Calculated properties

## scheelite-type calcium molybdate (I41/a, no. 88), -1% axial strain in the [001] direction
PBEsol results
energy relative to the unstrained structure: 0.421 meV per atom
stress along the uniaxial loading direction (positive for tension): -1.065 GPa

## niobium arsenide (I41md, no. 109), +1% (110) biaxial strain
HISS results
energy relative to the unstrained structure: 4.636 meV per atom
average in-plane stress (tensile positive): 4.264 GPa